the reaction cyclo[CH2CH2CH2CH2CH2]* → cyclo[CH2CH2CH2CH2CH]* + H* on Ru(0001) by harmonic transition-state theory on rev-vdW-DF2 (remark: this method missed its lab check on barriers) => log10 of the forward rate constant in s⁻¹ at 200 °C 6.9, log10 of the forward rate constant in s⁻¹ at 300 °C 7.9, log10 of the forward rate constant in s⁻¹ at 400 °C 8.6, 300 °C reverse rate constant per site at unit coverages, log10(k/s⁻¹) 5.8, log10 of the reaction probability per gas-surface collision at 300 °C -2.8
the reaction Mo(N(CH3)2)4* → Mo(N(CH3)2)3* + N(CH3)2* on Si-terminated tetragonal MoSi2(112) precovered with 6.1 Cl per nm², 1.65 nm² cell by harmonic transition-state theory on rev-vdW-DF2 (remark: this method missed its lab check on clean surfaces' barriers; the surface itself rearranges; includes a transfer of charge that depends on the cell, and is probably overstated; the layer rearranges into a higher form than its reference, and a lower one may exist; the search may have missed a lower arrangement of the layer; may include a further rebuilding of the surface; may be too fast, as any rise to the separated fragments isn't counted) => log10 of the forward rate constant in s⁻¹ at 200 °C -13.5, log10 of the forward rate constant in s⁻¹ at 300 °C -9.9, log10 of the forward rate constant in s⁻¹ at 400 °C -7.4
elementary step Rh(CH2CHCHCH2)* + O* → Rh(CH2CHCCH2)* + OH* on Rh(211) by harmonic transition-state theory on RPBE//rev-vdW-DF2 => 200 °C forward rate constant per site at unit coverages, log10(k/s⁻¹) -7.0, 300 °C forward rate constant per site at unit coverages, log10(k/s⁻¹) -3.6, 400 °C forward rate constant per site at unit coverages, log10(k/s⁻¹) -1.1, 300 °C reverse rate constant per site at unit coverages, log10(k/s⁻¹) -2.8
the reaction Mo(OH)* + H* → Mo* + H2O* on Mo(110) by harmonic transition-state theory on r2SCAN+rVV10//rev-vdW-DF2 (remark: the same calculation in rev-vdW-DF2 missed its lab check on barriers; the saddle is only one stage's, and another may be higher; DFT didn't follow the whole path) => 200 °C forward rate constant per site at unit coverages, log10(k/s⁻¹) -2.2, 300 °C forward rate constant per site at unit coverages, log10(k/s⁻¹) 0.6, 400 °C forward rate constant per site at unit coverages, log10(k/s⁻¹) 2.5, 300 °C reverse rate constant per site at unit coverages, log10(k/s⁻¹) 10.2
the reaction CH2C(CH)OH* → CH2COH* + CH* on Ir(111) by harmonic transition-state theory on optB88-vdW//rev-vdW-DF2 (remark: the same calculation in rev-vdW-DF2 missed its lab check on barriers) => log10 of the forward rate constant in s⁻¹ at 200 °C 7.1, log10 of the forward rate constant in s⁻¹ at 300 °C 8.1, log10 of the forward rate constant in s⁻¹ at 400 °C 8.8, 300 °C reverse rate constant per site at unit coverages, log10(k/s⁻¹) 3.4
conversion of the adsorbates Al(CH3CH(CH2)CH3)3Cl and RhCl2 into the adsorbates Al(CH3CH(CH2)CH3)2Cl and Rh(CH3CH(CH2)CH3)Cl2 on RhAl(110) terminated by a mixed Al–Rh layer by harmonic transition-state theory on RPBE//rev-vdW-DF2 (remark: a much lower path may exist; further bonds break past the saddle) => 200 °C forward rate constant per site at unit coverages, log10(k/s⁻¹) -1.2, 300 °C forward rate constant per site at unit coverages, log10(k/s⁻¹) 1.3, 400 °C forward rate constant per site at unit coverages, log10(k/s⁻¹) 3.1
conversion of the SiCl2OC(CH3)(CHC(CH3)(O)) adsorbate to acetylacetonate and SiCl2 adspecies at the Si-terminated (011) face of PtSi (Miller indices for a unit cell with b < a < c), acac: acetylacetonate by harmonic transition-state theory on optB88-vdW//rev-vdW-DF2 (remark: the same calculation in rev-vdW-DF2 missed its lab check on barriers; the barrier may be far too high, as the path may not begin at the reactant's lowest pose) => log10 of the forward rate constant in s⁻¹ at 200 °C -2.1, log10 of the forward rate constant in s⁻¹ at 300 °C 0.8, log10 of the forward rate constant in s⁻¹ at 400 °C 2.8, 300 °C reverse rate constant per site at unit coverages, log10(k/s⁻¹) 6.3